Relaxed structures from a DFT study of the reaction O-H* + O-Ti(OH)3* → (O)2Ti(OH)2* + H2O (condensation; following O-H* + TiCl4 → O-TiCl3* + HCl and then O-TiCl3* + H2O → O-TiCl2(OH)* + HCl and then O-TiCl2(OH)* + H2O → O-TiCl(OH)2* + HCl and then O-TiCl(OH)2* + H2O → O-Ti(OH)3* + HCl; the grafted Ti is bonded to two O of the surface) on hydroxylated anatase TiO2(001), with 4.7 terminal OH per nm²

They can include metastable forms and reference structures, such as a clean host or a free molecule. Learned potentials proposed many of the starting structures, and made any amorphous part.

A slab (ClH13O80Ti37), relaxed in r2SCAN+rVV10 with the first 63 atoms held:
131
Lattice="11.3252 0 0 0 11.3252 0 0 0 25" pbc="T T F"
H 8.209 0.358 6
H 1.219 0.565 6.51
H 5.074 3.081 6.616
O 7.602 0.597 6.709
H 11.316 2.146 6.725
O 0.296 0.587 6.818
O 3.492 0.589 6.821
H 3.692 1.567 6.768
H 7.426 2.144 6.76
O 11.254 3.138 6.788
O 4.137 3.077 6.883
O 7.269 3.125 6.881
O 0.017 5.879 7.621
O 3.733 5.895 7.627
O 7.56 5.909 7.598
O 11.28 9.149 7.622
O 3.805 9.166 7.598
O 7.571 9.197 7.658
Ti 11.31 4.165 8.206
Ti 3.755 10.856 8.22
Ti 7.536 10.867 8.233
Ti 3.772 4.221 8.28
Ti 7.527 4.213 8.252
Ti 11.322 10.812 8.269
Ti -0.001 7.499 8.414
Ti 3.772 7.538 8.405
Ti 7.549 7.511 8.417
O 9.453 11.131 8.65
O 5.666 11.151 8.643
O 1.91 3.917 8.657
O 9.411 4.004 8.693
O 5.645 4.198 8.778
O 5.663 7.532 8.775
O 9.435 7.519 8.785
O 1.884 7.566 8.781
O 1.871 10.9 8.752
O 3.765 3.738 10.233
O 7.541 3.722 10.218
O 11.323 3.737 10.187
O 7.551 11.246 10.197
O 11.315 11.25 10.237
O 3.781 11.277 10.204
O 3.774 7.502 10.328
O 7.546 7.479 10.333
O 11.324 7.494 10.337
Ti 1.874 3.714 10.639
Ti 9.431 3.734 10.633
Ti 5.655 11.305 10.639
Ti 9.438 11.298 10.65
Ti 5.659 3.75 10.664
Ti 1.887 7.501 10.727
Ti 5.658 7.518 10.728
Ti 9.437 7.51 10.728
Ti 1.89 11.271 10.658
O 1.877 1.839 11.058
O 5.665 1.846 11.06
O 9.434 1.844 11.06
O 1.883 5.615 11.093
O 5.657 5.632 11.125
O 9.435 5.617 11.103
O 1.894 9.389 11.119
O 5.66 9.404 11.093
O 9.427 9.398 11.096
O 1.949 3.724 12.649
O 1.897 11.286 12.645
O 5.652 11.288 12.622
O 9.422 11.293 12.624
O 5.667 3.737 12.69
O 9.364 3.727 12.66
O 1.856 7.5 12.706
O 5.652 7.53 12.697
O 9.467 7.512 12.704
Ti 5.65 9.417 13.042
Ti 1.967 1.843 13.051
Ti 5.659 1.846 13.078
Ti 9.352 1.852 13.053
Ti 1.89 5.587 13.11
Ti 5.667 5.605 13.121
Ti 9.438 5.589 13.116
Ti 1.823 9.399 13.063
Ti 9.484 9.408 13.051
O 11.321 1.872 13.403
O 7.554 9.443 13.439
O 3.796 1.812 13.487
O 7.523 1.806 13.494
O 0.002 5.518 13.494
O 7.539 5.685 13.549
O 3.747 9.437 13.456
O 11.317 9.475 13.467
O 3.79 5.666 13.558
O 5.657 1.644 15.025
O 1.908 1.737 14.989
O 9.414 1.721 14.992
O 1.84 9.419 15.049
O 5.652 9.416 15.002
O 9.458 9.467 15.019
O 1.894 5.683 15.081
O 9.432 5.671 15.082
O 5.672 5.754 15.134
Ti 11.323 1.745 15.241
Ti 3.745 9.442 15.343
Ti 7.548 9.462 15.328
Ti 3.782 1.465 15.515
Ti 7.534 1.477 15.517
Ti 0.009 5.701 15.529
Ti 3.784 6.047 15.54
Ti 7.551 6.067 15.541
Ti 11.304 9.595 15.524
O 0.018 0.042 15.9
O 11.285 7.536 15.904
O 11.322 3.521 15.967
O 3.737 7.728 16.065
O 7.603 7.759 16.063
O 3.747 11.079 16.116
O 7.556 11.091 16.125
O 3.764 2.51 16.918
O 7.555 2.55 16.9
H 0.045 3.665 16.924
H 3.765 3.489 17.095
H 7.581 3.526 17.091
O 3.728 5.09 17.117
O 7.638 5.142 17.132
O 0.046 5.587 17.385
O 11.167 9.331 17.482
H 8.2 5.557 17.808
Ti 11.199 7.323 17.836
H 3.304 5.497 17.885
H 0.007 10.072 18.07
O 9.529 7.223 18.563
H 8.978 8.008 18.649
Cl 1.632 7.51 19.239

A slab (ClH13O80Ti37), relaxed in r2SCAN+rVV10 with the first 63 atoms held:
131
Lattice="11.3252 0 0 0 11.3252 0 0 0 25" pbc="T T F"
H 8.209 0.358 6
H 1.219 0.565 6.51
H 5.074 3.081 6.616
O 7.602 0.597 6.709
H 11.316 2.146 6.725
O 0.296 0.587 6.818
O 3.492 0.589 6.821
H 3.692 1.567 6.768
H 7.426 2.144 6.76
O 11.254 3.138 6.788
O 4.137 3.077 6.883
O 7.269 3.125 6.881
O 0.017 5.879 7.621
O 3.733 5.895 7.627
O 7.56 5.909 7.598
O 11.28 9.149 7.622
O 3.805 9.166 7.598
O 7.571 9.197 7.658
Ti 11.31 4.165 8.206
Ti 3.755 10.856 8.22
Ti 7.536 10.867 8.233
Ti 3.772 4.221 8.28
Ti 7.527 4.213 8.252
Ti 11.322 10.812 8.269
Ti -0.001 7.499 8.414
Ti 3.772 7.538 8.405
Ti 7.549 7.511 8.417
O 9.453 11.131 8.65
O 5.666 11.151 8.643
O 1.91 3.917 8.657
O 9.411 4.004 8.693
O 5.645 4.198 8.778
O 5.663 7.532 8.775
O 9.435 7.519 8.785
O 1.884 7.566 8.781
O 1.871 10.9 8.752
O 3.765 3.738 10.233
O 7.541 3.722 10.218
O 11.323 3.737 10.187
O 7.551 11.246 10.197
O 11.315 11.25 10.237
O 3.781 11.277 10.204
O 3.774 7.502 10.328
O 7.546 7.479 10.333
O 11.324 7.494 10.337
Ti 1.874 3.714 10.639
Ti 9.431 3.734 10.633
Ti 5.655 11.305 10.639
Ti 9.438 11.298 10.65
Ti 5.659 3.75 10.664
Ti 1.887 7.501 10.727
Ti 5.658 7.518 10.728
Ti 9.437 7.51 10.728
Ti 1.89 11.271 10.658
O 1.877 1.839 11.058
O 5.665 1.846 11.06
O 9.434 1.844 11.06
O 1.883 5.615 11.093
O 5.657 5.632 11.125
O 9.435 5.617 11.103
O 1.894 9.389 11.119
O 5.66 9.404 11.093
O 9.427 9.398 11.096
O 1.9 11.287 12.644
O 5.655 11.287 12.623
O 9.42 11.294 12.626
O 1.949 3.725 12.65
O 5.665 3.739 12.69
O 9.364 3.728 12.659
O 1.859 7.5 12.706
O 5.652 7.529 12.695
O 9.469 7.511 12.704
Ti 5.653 9.417 13.042
Ti 1.966 1.844 13.052
Ti 5.659 1.847 13.077
Ti 9.353 1.853 13.053
Ti 1.882 5.588 13.112
Ti 5.662 5.608 13.119
Ti 9.448 5.589 13.117
Ti 1.826 9.4 13.062
Ti 9.488 9.409 13.052
O 11.321 1.876 13.403
O 7.557 9.439 13.443
O 3.796 1.814 13.486
O 7.523 1.81 13.491
O 0.001 5.52 13.492
O 3.754 9.437 13.457
O 11.32 9.479 13.463
O 3.788 5.667 13.561
O 7.537 5.689 13.551
O 5.658 1.629 15.02
O 1.909 1.727 14.988
O 9.412 1.721 14.991
O 1.846 9.417 15.042
O 5.658 9.385 15.006
O 9.461 9.455 15.024
O 1.892 5.683 15.086
O 9.428 5.668 15.086
O 5.671 5.769 15.131
Ti 11.323 1.747 15.243
Ti 3.751 9.431 15.345
Ti 7.554 9.45 15.33
Ti 3.783 1.454 15.512
Ti 7.533 1.462 15.512
Ti 3.778 6.044 15.541
Ti 7.549 6.058 15.528
Ti 11.317 9.597 15.523
Ti 0.011 5.707 15.554
O 0.007 0.044 15.895
O 11.272 7.542 15.909
O 0 3.513 15.981
O 3.723 7.721 16.078
O 7.625 7.749 16.105
O 3.755 11.067 16.114
O 7.556 11.075 16.118
O 3.773 2.498 16.914
O 7.539 2.517 16.906
H 0.013 3.657 16.938
H 3.775 3.479 17.087
H 7.538 3.5 17.071
O 3.742 5.072 17.11
O 7.604 5.096 17.101
O 0.009 5.594 17.386
O 11.272 9.33 17.47
H 8.211 5.433 17.779
Ti 11.081 7.348 17.843
H 8.655 7.702 17.812
H 3.341 5.46 17.898
H 0.017 10.059 18.092
O 9.356 7.32 18.366
Cl 1.272 7.46 19.505

A slab (ClH13O80Ti37), relaxed in r2SCAN+rVV10 with the first 63 atoms held:
131
Lattice="11.3252 0 0 0 11.3252 0 0 0 25" pbc="T T F"
H 8.209 0.358 6
H 1.219 0.565 6.51
H 5.074 3.081 6.616
O 7.602 0.597 6.709
H 11.316 2.146 6.725
O 0.296 0.587 6.818
O 3.492 0.589 6.821
H 3.692 1.567 6.768
H 7.426 2.144 6.76
O 11.254 3.138 6.788
O 4.137 3.077 6.883
O 7.269 3.125 6.881
O 0.017 5.879 7.621
O 3.733 5.895 7.627
O 7.56 5.909 7.598
O 11.28 9.149 7.622
O 3.805 9.166 7.598
O 7.571 9.197 7.658
Ti 11.31 4.165 8.206
Ti 3.755 10.856 8.22
Ti 7.536 10.867 8.233
Ti 3.772 4.221 8.28
Ti 7.527 4.213 8.252
Ti 11.322 10.812 8.269
Ti -0.001 7.499 8.414
Ti 3.772 7.538 8.405
Ti 7.549 7.511 8.417
O 9.453 11.131 8.65
O 5.666 11.151 8.643
O 1.91 3.917 8.657
O 9.411 4.004 8.693
O 5.645 4.198 8.778
O 5.663 7.532 8.775
O 9.435 7.519 8.785
O 1.884 7.566 8.781
O 1.871 10.9 8.752
O 3.765 3.738 10.233
O 7.541 3.722 10.218
O 11.323 3.737 10.187
O 7.551 11.246 10.197
O 11.315 11.25 10.237
O 3.781 11.277 10.204
O 3.774 7.502 10.328
O 7.546 7.479 10.333
O 11.324 7.494 10.337
Ti 1.874 3.714 10.639
Ti 9.431 3.734 10.633
Ti 5.655 11.305 10.639
Ti 9.438 11.298 10.65
Ti 5.659 3.75 10.664
Ti 1.887 7.501 10.727
Ti 5.658 7.518 10.728
Ti 9.437 7.51 10.728
Ti 1.89 11.271 10.658
O 1.877 1.839 11.058
O 5.665 1.846 11.06
O 9.434 1.844 11.06
O 1.883 5.615 11.093
O 5.657 5.632 11.125
O 9.435 5.617 11.103
O 1.894 9.389 11.119
O 5.66 9.404 11.093
O 9.427 9.398 11.096
O 1.942 3.725 12.649
O 1.897 11.285 12.643
O 5.65 11.289 12.624
O 9.422 11.294 12.626
O 5.658 3.74 12.69
O 9.373 3.73 12.659
O 1.847 7.496 12.71
O 5.664 7.532 12.692
O 9.468 7.509 12.704
Ti 5.656 9.42 13.044
Ti 1.96 1.837 13.052
Ti 5.651 1.848 13.08
Ti 9.351 1.851 13.054
Ti 1.881 5.58 13.108
Ti 5.67 5.612 13.113
Ti 9.444 5.588 13.114
Ti 1.825 9.397 13.065
Ti 9.488 9.408 13.052
O 11.319 1.876 13.405
O 7.559 9.448 13.444
O 3.791 1.812 13.486
O 7.519 1.812 13.49
O 0.003 5.532 13.514
O 3.779 5.687 13.536
O 7.545 5.68 13.538
O 3.752 9.425 13.452
O 11.319 9.475 13.462
O 1.902 1.716 14.985
O 5.652 1.654 15.029
O 9.409 1.725 14.988
O 1.845 9.438 15.042
O 5.66 9.411 15.001
O 9.463 9.445 15.019
O 1.913 5.602 15.119
O 9.421 5.653 15.099
O 5.666 5.786 15.1
Ti 11.32 1.743 15.247
Ti 3.751 9.429 15.341
Ti 7.558 9.458 15.333
Ti 3.775 1.447 15.517
Ti 7.531 1.478 15.512
Ti 3.759 6.038 15.503
Ti 7.544 6.063 15.521
Ti 11.311 9.592 15.527
Ti 11.318 5.707 15.557
O 11.319 0.039 15.899
O 0.029 7.526 15.898
O 11.319 3.501 15.995
O 7.607 7.742 16.045
O 3.735 7.723 16.053
O 3.759 11.069 16.117
O 7.562 11.093 16.113
O 3.718 2.478 16.933
O 7.554 2.546 16.901
H 3.725 3.467 17.049
H 11.278 3.644 16.952
H 7.535 3.524 17.079
O 3.926 5.055 17.083
O 7.473 5.136 17.134
O 11.267 5.592 17.401
H 4.806 5.111 17.482
O 11.164 9.323 17.465
H 7.978 5.537 17.86
Ti 11.3 7.341 17.87
H 11.062 10.066 18.066
H 2.195 6.729 18.746
O 1.537 7.434 18.739
Cl 9.439 7.347 19.164

A slab (ClH13O80Ti37), relaxed in r2SCAN+rVV10 with the first 63 atoms held:
131
Lattice="11.3252 0 0 0 11.3252 0 0 0 27.5" pbc="T T F"
H 8.209 0.358 6
H 1.219 0.565 6.51
H 5.074 3.081 6.616
O 7.602 0.597 6.709
H 11.316 2.146 6.725
O 0.296 0.587 6.818
O 3.492 0.589 6.821
H 3.692 1.567 6.768
H 7.426 2.144 6.76
O 11.254 3.138 6.788
O 4.137 3.077 6.883
O 7.269 3.125 6.881
O 0.017 5.879 7.621
O 3.733 5.895 7.627
O 7.56 5.909 7.598
O 11.28 9.149 7.622
O 3.805 9.166 7.598
O 7.571 9.197 7.658
Ti 11.31 4.165 8.206
Ti 3.755 10.856 8.22
Ti 7.536 10.867 8.233
Ti 3.772 4.221 8.28
Ti 7.527 4.213 8.252
Ti 11.322 10.812 8.269
Ti -0.001 7.499 8.414
Ti 3.772 7.538 8.405
Ti 7.549 7.511 8.417
O 9.453 11.131 8.65
O 5.666 11.151 8.643
O 1.91 3.917 8.657
O 9.411 4.004 8.693
O 5.645 4.198 8.778
O 5.663 7.532 8.775
O 9.435 7.519 8.785
O 1.884 7.566 8.781
O 1.871 10.9 8.752
O 3.765 3.738 10.233
O 7.541 3.722 10.218
O 11.323 3.737 10.187
O 7.551 11.246 10.197
O 11.315 11.25 10.237
O 3.781 11.277 10.204
O 3.774 7.502 10.328
O 7.546 7.479 10.333
O 11.324 7.494 10.337
Ti 1.874 3.714 10.639
Ti 9.431 3.734 10.633
Ti 5.655 11.305 10.639
Ti 9.438 11.298 10.65
Ti 5.659 3.75 10.664
Ti 1.887 7.501 10.727
Ti 5.658 7.518 10.728
Ti 9.437 7.51 10.728
Ti 1.89 11.271 10.658
O 1.877 1.839 11.058
O 5.665 1.846 11.06
O 9.434 1.844 11.06
O 1.883 5.615 11.093
O 5.657 5.632 11.125
O 9.435 5.617 11.103
O 1.894 9.389 11.119
O 5.66 9.404 11.093
O 9.427 9.398 11.096
O 1.942 3.725 12.649
O 1.897 11.285 12.643
O 5.65 11.289 12.624
O 9.422 11.294 12.626
O 5.657 3.74 12.69
O 9.373 3.73 12.659
O 1.847 7.496 12.71
O 5.665 7.532 12.692
O 9.468 7.509 12.704
Ti 5.656 9.42 13.044
Ti 1.96 1.838 13.052
Ti 5.651 1.849 13.08
Ti 9.351 1.851 13.054
Ti 1.88 5.58 13.108
Ti 5.67 5.612 13.113
Ti 9.444 5.588 13.114
Ti 1.825 9.397 13.065
Ti 9.488 9.409 13.052
O 11.319 1.876 13.405
O 7.559 9.448 13.443
O 3.79 1.811 13.486
O 7.519 1.811 13.49
O 0.004 5.532 13.515
O 3.778 5.687 13.537
O 7.545 5.68 13.538
O 3.752 9.425 13.452
O 11.319 9.475 13.463
O 1.902 1.718 14.985
O 5.651 1.657 15.029
O 9.409 1.726 14.988
O 1.845 9.438 15.043
O 5.66 9.41 15.001
O 9.463 9.447 15.018
O 1.913 5.603 15.12
O 9.421 5.654 15.099
O 5.667 5.789 15.099
Ti 11.32 1.743 15.247
Ti 3.751 9.429 15.341
Ti 7.557 9.458 15.333
Ti 3.775 1.447 15.517
Ti 7.531 1.478 15.512
Ti 3.759 6.038 15.504
Ti 7.544 6.064 15.521
Ti 11.311 9.592 15.527
Ti 11.318 5.708 15.557
O 11.319 0.04 15.898
O 0.028 7.527 15.899
O 11.319 3.503 15.996
O 7.608 7.743 16.045
O 3.735 7.723 16.054
O 3.759 11.069 16.116
O 7.561 11.094 16.113
O 3.717 2.476 16.935
O 7.554 2.545 16.903
H 3.726 3.465 17.049
H 11.275 3.645 16.952
H 7.535 3.524 17.079
O 3.93 5.052 17.079
O 7.472 5.136 17.133
O 11.265 5.593 17.402
H 4.812 5.106 17.476
O 11.159 9.324 17.465
H 7.979 5.538 17.858
Ti 11.293 7.343 17.87
H 11.057 10.068 18.065
O 1.525 7.439 18.748
H 2.18 6.733 18.767
Cl 9.426 7.346 19.156

A slab (H14O81Ti37), relaxed in r2SCAN+rVV10 with the first 63 atoms held:
132
Lattice="11.3252 0 0 0 11.3252 0 0 0 27.5" pbc="T T F"
H 8.209 0.358 6
H 1.219 0.565 6.51
H 5.074 3.081 6.616
O 7.602 0.597 6.709
H 11.316 2.146 6.725
O 0.296 0.587 6.818
O 3.492 0.589 6.821
H 3.692 1.567 6.768
H 7.426 2.144 6.76
O 11.254 3.138 6.788
O 4.137 3.077 6.883
O 7.269 3.125 6.881
O 0.017 5.879 7.621
O 3.733 5.895 7.627
O 7.56 5.909 7.598
O 11.28 9.149 7.622
O 3.805 9.166 7.598
O 7.571 9.197 7.658
Ti 11.31 4.165 8.206
Ti 3.755 10.856 8.22
Ti 7.536 10.867 8.233
Ti 3.772 4.221 8.28
Ti 7.527 4.213 8.252
Ti 11.322 10.812 8.269
Ti -0.001 7.499 8.414
Ti 3.772 7.538 8.405
Ti 7.549 7.511 8.417
O 9.453 11.131 8.65
O 5.666 11.151 8.643
O 1.91 3.917 8.657
O 9.411 4.004 8.693
O 5.645 4.198 8.778
O 5.663 7.532 8.775
O 9.435 7.519 8.785
O 1.884 7.566 8.781
O 1.871 10.9 8.752
O 3.765 3.738 10.233
O 7.541 3.722 10.218
O 11.323 3.737 10.187
O 7.551 11.246 10.197
O 11.315 11.25 10.237
O 3.781 11.277 10.204
O 3.774 7.502 10.328
O 7.546 7.479 10.333
O 11.324 7.494 10.337
Ti 1.874 3.714 10.639
Ti 9.431 3.734 10.633
Ti 5.655 11.305 10.639
Ti 9.438 11.298 10.65
Ti 5.659 3.75 10.664
Ti 1.887 7.501 10.727
Ti 5.658 7.518 10.728
Ti 9.437 7.51 10.728
Ti 1.89 11.271 10.658
O 1.877 1.839 11.058
O 5.665 1.846 11.06
O 9.434 1.844 11.06
O 1.883 5.615 11.093
O 5.657 5.632 11.125
O 9.435 5.617 11.103
O 1.894 9.389 11.119
O 5.66 9.404 11.093
O 9.427 9.398 11.096
O 1.898 11.289 12.642
O 5.655 11.285 12.628
O 9.421 11.294 12.631
O 1.933 3.716 12.65
O 5.656 3.735 12.695
O 9.375 3.723 12.657
O 1.849 7.498 12.71
O 5.657 7.534 12.675
O 9.472 7.508 12.706
Ti 5.656 9.418 13.041
Ti 1.954 1.838 13.06
Ti 5.65 1.857 13.072
Ti 9.362 1.859 13.05
Ti 1.857 5.578 13.111
Ti 5.66 5.627 13.11
Ti 9.46 5.59 13.125
Ti 1.83 9.396 13.06
Ti 9.496 9.408 13.055
O 11.31 1.865 13.432
O 7.564 9.387 13.449
O 3.793 1.796 13.497
O 7.521 1.775 13.474
O 0.003 5.525 13.501
O 7.543 5.642 13.542
O 3.763 5.654 13.532
O 3.76 9.407 13.45
O 11.323 9.468 13.461
O 1.907 1.743 15.004
O 5.67 1.682 15.041
O 9.374 1.802 15.023
O 5.646 6.001 15.028
O 5.664 9.393 15.004
O 1.856 9.502 15.022
O 9.466 9.489 15.031
O 1.902 5.66 15.124
O 9.427 5.682 15.091
Ti 11.323 1.772 15.285
Ti 3.761 9.433 15.343
Ti 7.567 9.404 15.332
Ti 7.54 1.432 15.476
Ti 3.779 1.45 15.523
Ti 3.753 6.083 15.479
Ti 7.542 6.053 15.5
Ti 0.012 9.611 15.526
Ti 11.319 5.785 15.612
O 11.286 0.08 15.918
O 11.285 7.604 15.89
O 11.323 3.51 16.049
O 3.676 7.765 16.096
O 7.635 7.762 16.143
O 3.785 11.082 16.124
O 7.53 11.092 16.077
O 7.345 5.026 16.932
O 3.784 2.451 16.975
O 7.485 2.456 17.026
H 3.805 3.447 17.033
H 11.245 3.688 16.997
H 7.476 4.04 17.022
O 4.084 5.012 16.957
H 5.015 5.056 17.232
O 11.264 5.665 17.406
O 0.187 9.371 17.461
H 6.795 2.205 17.653
H 8.634 7.602 17.798
Ti 11.077 7.452 17.927
H 0.195 10.116 18.067
O 9.376 7.645 18.426
O 0.766 7.456 19.419
H 1.649 7.104 19.553

A slab (H14O81Ti37), relaxed in r2SCAN+rVV10 with the first 63 atoms held:
132
Lattice="11.3252 0 0 0 11.3252 0 0 0 27.5" pbc="T T F"
H 8.209 0.358 6
H 1.219 0.565 6.51
H 5.074 3.081 6.616
O 7.602 0.597 6.709
H 11.316 2.146 6.725
O 0.296 0.587 6.818
O 3.492 0.589 6.821
H 3.692 1.567 6.768
H 7.426 2.144 6.76
O 11.254 3.138 6.788
O 4.137 3.077 6.883
O 7.269 3.125 6.881
O 0.017 5.879 7.621
O 3.733 5.895 7.627
O 7.56 5.909 7.598
O 11.28 9.149 7.622
O 3.805 9.166 7.598
O 7.571 9.197 7.658
Ti 11.31 4.165 8.206
Ti 3.755 10.856 8.22
Ti 7.536 10.867 8.233
Ti 3.772 4.221 8.28
Ti 7.527 4.213 8.252
Ti 11.322 10.812 8.269
Ti -0.001 7.499 8.414
Ti 3.772 7.538 8.405
Ti 7.549 7.511 8.417
O 9.453 11.131 8.65
O 5.666 11.151 8.643
O 1.91 3.917 8.657
O 9.411 4.004 8.693
O 5.645 4.198 8.778
O 5.663 7.532 8.775
O 9.435 7.519 8.785
O 1.884 7.566 8.781
O 1.871 10.9 8.752
O 3.765 3.738 10.233
O 7.541 3.722 10.218
O 11.323 3.737 10.187
O 7.551 11.246 10.197
O 11.315 11.25 10.237
O 3.781 11.277 10.204
O 3.774 7.502 10.328
O 7.546 7.479 10.333
O 11.324 7.494 10.337
Ti 1.874 3.714 10.639
Ti 9.431 3.734 10.633
Ti 5.655 11.305 10.639
Ti 9.438 11.298 10.65
Ti 5.659 3.75 10.664
Ti 1.887 7.501 10.727
Ti 5.658 7.518 10.728
Ti 9.437 7.51 10.728
Ti 1.89 11.271 10.658
O 1.877 1.839 11.058
O 5.665 1.846 11.06
O 9.434 1.844 11.06
O 1.883 5.615 11.093
O 5.657 5.632 11.125
O 9.435 5.617 11.103
O 1.894 9.389 11.119
O 5.66 9.404 11.093
O 9.427 9.398 11.096
O 1.898 11.287 12.645
O 5.653 11.286 12.622
O 9.421 11.294 12.625
O 1.948 3.726 12.652
O 5.658 3.738 12.689
O 9.362 3.729 12.66
O 1.849 7.502 12.702
O 5.661 7.527 12.695
O 9.459 7.511 12.706
Ti 5.653 9.416 13.04
Ti 1.963 1.846 13.057
Ti 5.657 1.844 13.077
Ti 9.356 1.852 13.056
Ti 1.864 5.591 13.107
Ti 5.658 5.604 13.112
Ti 9.449 5.587 13.121
Ti 1.825 9.402 13.06
Ti 9.487 9.409 13.052
O 11.322 1.878 13.412
O 3.754 9.425 13.449
O 7.557 9.444 13.442
O 3.794 1.81 13.487
O 7.522 1.813 13.49
O 11.32 5.526 13.485
O 11.318 9.479 13.464
O 3.785 5.681 13.55
O 7.528 5.681 13.56
O 5.658 1.618 15.018
O 1.911 1.731 14.997
O 9.41 1.714 14.991
O 1.846 9.422 15.034
O 5.659 9.384 15.001
O 9.459 9.465 15.027
O 1.888 5.711 15.073
O 9.424 5.667 15.093
O 5.656 5.741 15.15
Ti 11.322 1.748 15.257
Ti 3.752 9.418 15.339
Ti 7.555 9.451 15.328
Ti 3.785 1.433 15.516
Ti 7.533 1.459 15.51
Ti 3.781 6.044 15.514
Ti 7.55 6.043 15.527
Ti 11.321 9.593 15.521
Ti 0.015 5.755 15.573
O 0.002 0.045 15.909
O 11.244 7.568 15.904
O 11.312 3.506 15.999
O 3.721 7.727 16.085
O 7.619 7.739 16.09
O 3.754 11.052 16.121
O 7.549 11.072 16.12
O 3.807 2.453 16.94
O 7.54 2.515 16.904
H 3.823 3.443 17.05
H 11.283 3.669 16.953
H 7.543 3.497 17.075
O 3.616 5.024 17.056
O 7.599 5.091 17.109
O 0.114 5.622 17.386
H 2.759 5.107 17.498
O 0.038 9.328 17.479
H 8.653 7.633 17.663
H 8.174 5.455 17.801
Ti 11.064 7.38 17.902
H 0.059 10.064 18.095
O 9.307 7.326 18.318
O 0.68 7.476 19.439
H 1.596 7.644 19.67

A slab (H14O81Ti37), relaxed in r2SCAN+rVV10 with the first 63 atoms held:
132
Lattice="11.3252 0 0 0 11.3252 0 0 0 27.5" pbc="T T F"
H 8.209 0.358 6
H 1.219 0.565 6.51
H 5.074 3.081 6.616
O 7.602 0.597 6.709
H 11.316 2.146 6.725
O 0.296 0.587 6.818
O 3.492 0.589 6.821
H 3.692 1.567 6.768
H 7.426 2.144 6.76
O 11.254 3.138 6.788
O 4.137 3.077 6.883
O 7.269 3.125 6.881
O 0.017 5.879 7.621
O 3.733 5.895 7.627
O 7.56 5.909 7.598
O 11.28 9.149 7.622
O 3.805 9.166 7.598
O 7.571 9.197 7.658
Ti 11.31 4.165 8.206
Ti 3.755 10.856 8.22
Ti 7.536 10.867 8.233
Ti 3.772 4.221 8.28
Ti 7.527 4.213 8.252
Ti 11.322 10.812 8.269
Ti -0.001 7.499 8.414
Ti 3.772 7.538 8.405
Ti 7.549 7.511 8.417
O 9.453 11.131 8.65
O 5.666 11.151 8.643
O 1.91 3.917 8.657
O 9.411 4.004 8.693
O 5.645 4.198 8.778
O 5.663 7.532 8.775
O 9.435 7.519 8.785
O 1.884 7.566 8.781
O 1.871 10.9 8.752
O 3.765 3.738 10.233
O 7.541 3.722 10.218
O 11.323 3.737 10.187
O 7.551 11.246 10.197
O 11.315 11.25 10.237
O 3.781 11.277 10.204
O 3.774 7.502 10.328
O 7.546 7.479 10.333
O 11.324 7.494 10.337
Ti 1.874 3.714 10.639
Ti 9.431 3.734 10.633
Ti 5.655 11.305 10.639
Ti 9.438 11.298 10.65
Ti 5.659 3.75 10.664
Ti 1.887 7.501 10.727
Ti 5.658 7.518 10.728
Ti 9.437 7.51 10.728
Ti 1.89 11.271 10.658
O 1.877 1.839 11.058
O 5.665 1.846 11.06
O 9.434 1.844 11.06
O 1.883 5.615 11.093
O 5.657 5.632 11.125
O 9.435 5.617 11.103
O 1.894 9.389 11.119
O 5.66 9.404 11.093
O 9.427 9.398 11.096
O 1.946 3.724 12.649
O 1.895 11.284 12.644
O 5.645 11.291 12.624
O 9.421 11.295 12.623
O 5.659 3.74 12.691
O 9.378 3.727 12.661
O 1.847 7.496 12.708
O 5.661 7.533 12.691
O 9.472 7.51 12.706
Ti 5.647 9.421 13.041
Ti 9.483 9.408 13.049
Ti 1.959 1.838 13.054
Ti 5.649 1.85 13.082
Ti 9.355 1.849 13.056
Ti 1.885 5.581 13.106
Ti 5.68 5.613 13.113
Ti 9.453 5.585 13.117
Ti 1.818 9.397 13.065
O 11.319 1.87 13.41
O 7.552 9.451 13.432
O 3.79 1.81 13.486
O 7.519 1.816 13.498
O 0.013 5.529 13.513
O 3.785 5.685 13.544
O 7.551 5.684 13.53
O 3.743 9.419 13.452
O 11.315 9.476 13.468
O 1.904 1.712 14.984
O 5.648 1.653 15.033
O 9.411 1.703 14.991
O 1.836 9.413 15.049
O 5.651 9.422 14.996
O 9.452 9.476 15.011
O 1.919 5.621 15.122
O 9.426 5.653 15.093
O 5.683 5.804 15.098
Ti 11.322 1.729 15.256
Ti 3.741 9.417 15.341
Ti 7.546 9.479 15.32
Ti 3.772 1.432 15.52
Ti 7.529 1.49 15.513
Ti 3.77 6.037 15.505
Ti 7.556 6.087 15.515
Ti 11.297 9.577 15.529
Ti 0.01 5.718 15.561
O 0.018 0.027 15.918
O 11.296 7.529 15.892
O 11.321 3.486 15.996
O 7.606 7.776 16.042
O 3.746 7.721 16.073
O 3.747 11.055 16.123
O 7.547 11.107 16.126
O 7.56 2.583 16.888
O 3.708 2.443 16.951
H 3.732 3.436 17.044
H 11.308 3.644 16.951
O 3.969 5.006 17.041
H 7.577 3.559 17.071
O 7.524 5.187 17.138
H 4.856 5.053 17.427
O 11.3 5.584 17.403
O 11.052 9.31 17.477
H 8.1 5.636 17.788
Ti 11.057 7.32 17.884
H 11.172 10.054 18.073
O 9.33 7.155 18.507
H 8.788 7.928 18.693
O 0.992 7.527 19.171
H 1.606 6.836 19.433
